First-principles data

Hg2PoTe (No. 123); PET-MAD-S 1.6 (machine-learned potential); Debye temperature (elastic) 140.2 K
Cr3Si-type Mo3Sn, Au atom occupying a Mo lattice site (Au_{Mo}), sublattice concentration 1/24; PBEsol; DOS within ~0.4 eV of E_F 0.623 states/eV per atom
Nb2Sn3 (No. 64), (110) surface, slab thickness = 11.2 Å; HSE03; vacuum work function 4.45 eV
CaZnHf2N4 (No. 63), Sc atom occupying a Ca lattice site (Sc_{Ca}), sublattice concentration 1/4; PBEsol; substitutional energy -0.33 eV
NbCuAl (I4mm), (110) surface, 4.1 Å film; HSE06; computed bandgap 0.00 eV
Pb3Zr2TiO9 (No. 8), Bi atom occupying a Pb lattice site (Bi_{Pb}) (7-fold site), sublattice concentration 1/9; AM05 (remark: doubtful: the moment doesn't fit the electron count, so bands are partly filled on this k-mesh); computed widest band gap in the vicinity of the Fermi level 2.509 eV; computed HOMO-LUMO energy gap ΔE_HL 0.000 eV
ordered Fe3Ge0.5Si0.5 (No. 123), neutral Si vacancy (V_{Si}), 32-site supercell; r²SCAN; DOS within ~0.4 eV of E_F 0.525 states/eV per atom; near-E_F spin polarization -17.07 %; total spin magnetic moment of the cell 61.02 μB; largest on-site spin moment 2.730 μB
Sr3V2O8 (R-3m); PBEsol; elastic modulus C44 31.33 GPa; Poisson's ratio from the Hill-averaged bulk and shear moduli 0.322; polycrystalline longitudinal elastic wave velocity v_l 5.511 km/s; S-wave velocity of the polycrystalline material 2.824 km/s; Debye temperature (elastic) 392.5 K